PBE run on TaNbC2 [P3m1, No. 156], cell parameters taken from TaNbN2 finished: N(E) within ~0.2 eV of EF = 0.690 states/eV per atom
LDA run on Ni2AsCl [P4mm, No. 99] finished: N(E) within ~0.2 eV of EF = 0.801 states/eV per atom, average vF = 2.465 10⁵ m/s
RPBE run on TiNbSiGe [Pmm2, No. 25], -2% equibiaxial strain in (001) finished: N(E) within ~0.2 eV of EF = 0.528 states/eV per atom
PBE+D3(BJ) run on Sb2GaP2As [P3m1, No. 156] finished: N(E) within ~0.2 eV of EF = 0.198 states/eV per atom
LDA run on GeSiCSn [Pmm2, No. 25] finished: N(E) within ~0.2 eV of EF = 0.328 states/eV per atom, average vF = 7.511 10⁵ m/s
PBEsol run on Ti3PtSi4 [Pm, No. 6], uniaxial [001] strain of -2% finished: N(E) within ~0.2 eV of EF = 0.651 states/eV per atom
LDA run on AuLi [Pm-3m, No. 221], cell parameters taken from AuMg finished: N(E) within ~0.2 eV of EF = 0.221 states/eV per atom, average vF = 10.88 10⁵ m/s
PBE run on Pt2GeSi [P2_1, No. 4], cell parameters taken from Co2GeSi finished: N(E) within ~0.2 eV of EF = 0.283 states/eV per atom